Calculated properties

Al2Zn2Au5 (C2/m), (110) surface, thickness t = 8.2 Å / HSE / theoretical band gap: 0.00 eV
Mo2TaHfZr4C8 (C2/m) / rMS-RPBEl / density of states within about 0.4 eV of the Fermi level: 0.333 states/eV per atom
AuAg (Pmma) / HSE / density of states within about 0.2 eV of the Fermi level: 0.211 states/eV per atom / mean Fermi velocity: 14.41 10⁵ m/s
vanadium(IV) selenide, free-standing 2D crystal / optPBE-vdW / ionization potential: 5.62 eV
layered perovskite distrontium titanate, substitutional Co impurity at the Ti site (Co_Ti), 1 of 5 replaced / GGA-PBEsol / substitution energy: 7.00 eV
BaCa6 (R-3) / r²SCAN / density of states within about 0.2 eV of the Fermi level: 1.356 states/eV per atom
RuV8 (I4/mmm) / GGA-PBEsol / bulk modulus: 217 GPa
Cu5Pt (P2/m), (001) surface, thickness t = 6.2 Å / r²SCAN / surface energy: 1.70 J/m²
InPt3 (I4/mmm), (100) surface, thickness t = 6.1 Å / DFT-LDA / work function: 5.19 eV
Pd2Mo (Cmcm), (100) surface, thickness t = 8.2 Å / r2SCAN+SOC / density of states within about 0.2 eV of the Fermi level: 1.146 states/eV per atom
CaF2-type platinum dialuminide, substitutional Mg impurity at the Pt site (Mg_Pt), 1 of 8 replaced / GGA-PBEsol / density of states within about 0.4 eV of the Fermi level: 0.391 states/eV per atom
vacancy-ordered double perovskite cesium hexachlorotellurate(IV) (Fm-3m), (111) surface, thickness t = 18.1 Å / r²SCAN / surface energy: 0.08 J/m²